DFT results

Formula, Symmetry, Case, measured, Theory, Remark, Result
NiPdZn10, Imm2, "[010] axis strained by +2.25%, remaining dimensions unchanged", -, DFT-PBEsol, -, computed energy gap 0.00 eV
MgTiCdGa, Pmmm, -, -, MACE-MPA-0 (machine-learned potential), -, average volume per atom 18.0 Å3/atom
bixbyite In2O3, -, -0.75% isotropic strain within the (111) plane, unstrained In2O3 (Ia-3): band gap = 2.6 eV, DFT-HSE06, -, computed lowest direct bandgap 2.617 eV
CoPtPd2Si5, P3m1, -3% axial strain in the [0001] direction, -, DFT-r2SCAN, -, average volume per atom 15.1 Å3/atom
In3AlN2As2, Cm, -, -, DFT-HSE06, -, average DOS within approximately ±0.2 eV of the Fermi level 0.090 states/eV per atom
Sr3Ca3HfO8, C2/m, -2% axial strain in the [001] direction, -, DFT-PBEsol, -, average electron effective mass 0.65 m_0
GaAl7Sb2As6, Pm, -, -, evGW0@PBEsol, -, computed energy gap 1.40 eV
Ni8PdAuSn2, P-1, 5 GPa, -, DFT-r2SCAN, -, average DOS within approximately ±0.4 eV of the Fermi level 1.209 states/eV per atom
KCuPS4, I-4, -, -, PBEsol+DMFT, -, largest local d moment surviving at long times in the paramagnet 0.145 Bohr magnetons; max. instantaneous d moment 0.498 Bohr magnetons
GaAlNSb, P2/m, -, -, AM05, doubtful, average DOS within approximately ±0.2 eV of the Fermi level 0.219 states/eV per atom
In2Al4P3Sb3, P3m1, -, -, PET-OMAD-S (machine-learned potential), -, formation energy per atom -0.21 eV per atom
NaFeHfTe4, Cm, -, -, DFT-PBEsol, -, formation energy per atom -0.51 eV per atom